Computed values

Nb substituting for Se in free-standing monolayer 2H-WSe2; r²SCAN+rVV10 (remark: a lower bound, as the guest's own compounds aren't counted; not checked against measurements); neutral defect formation energy (W-rich, Nb from bcc Nb): 3.50 eV; neutral defect formation energy (Se-rich, Nb from bcc Nb): 4.31 eV
(O2)_N in free-standing monolayer h-BN; rev-vdW-DF2 (remark: a lower bound, as the guest's own compounds aren't counted; not checked against measurements); defect formation energy in the neutral charge state, B-rich limit, O2 gas as the O reservoir: -3.92 eV; defect formation energy in the neutral charge state, N-rich limit, O2 gas as the O reservoir: -1.37 eV
vacancy of Mo beside O on S's site in free-standing monolayer 2H-MoS2; r²SCAN+rVV10 (remark: a lower bound, as the guest's own compounds aren't counted; not checked against measurements); defect formation energy in the neutral charge state, Mo-rich limit, O2 gas as the O reservoir: 4.42 eV; defect formation energy in the neutral charge state, S-rich limit, O2 gas as the O reservoir: 3.03 eV
Ni on Pt's site in free-standing monolayer 1T-PtSe2; rev-vdW-DF2 (remark: not checked against measurements); formation energy when neutral (from fcc Ni and fcc Pt): 0.49 eV
C atom at an interstitial site inside a suspended 2H-WS2 monolayer; HSE06 (remark: the same atoms are lower as another defect; not checked against measurements); formation energy when neutral (from graphite): 5.19 eV
Ti adatom on free-standing monolayer 2H-MoTe2; rev-vdW-DF2 (remark: the same atoms are lower as another defect; not checked against measurements); E_form of the neutral defect relative to bulk hcp Ti: 3.35 eV
substitutional CH on the Se site in a freestanding 2H-MoSe2 monolayer; HSE06 (remark: not checked against measurements); formation energy when neutral (from graphite, H2 gas and solid Se): 2.58 eV
isolated In adatom on an unsupported 1T-HfS2 monolayer; HSE06 (remark: depends on the cell's size; not checked against measurements); formation energy in the neutral charge state (μ_In from bulk In): 0.46 eV